formula; system; method; result
gaseous SnMeCl3⁺; doublet, cation of: trichloro(methyl)tin; ωB97X-D3(BJ); "stockholder (Hirshfeld) charge on Sn 0.70 e; Hirshfeld partial charge on the methyl (Me) ligand 0.33 e; Hirshfeld (stockholder) charge of each Cl atom -0.01 e; Hirshfeld N_α − N_β for the Sn atom 0.14; spin population on the CH₃ ligand from Hirshfeld analysis 0.65; Hirshfeld ρ_s per Cl atom 0.07"
gaseous SnFI2⁻; singlet, anion of: fluorodiiodotin; ωB97X-D3(BJ); "stockholder (Hirshfeld) charge on Sn 0.15 e; stockholder (Hirshfeld) charge on F -0.38 e; Hirshfeld (stockholder) charge of each I atom -0.39 e"
gaseous SnH3Ph; name: trihydrido(phenyl)tin; ωB97X-D3(BJ); "stockholder (Hirshfeld) charge on Sn 0.39 e; net Hirshfeld charge on each monatomic H ligand of the central Sn -0.09 e; Hirshfeld charge on the phenyl ligand -0.11 e"
gaseous SnCl3(acac); name: (acetylacetonato)trichlorotin; ωB97X-D3(BJ); "stockholder (Hirshfeld) charge on Sn 0.60 e; minimum Hirshfeld atomic charge q(Cl) -0.22 e; maximum Hirshfeld atomic charge q_max(Cl) -0.18 e; Hirshfeld charge on the acac ligand 0.00 e"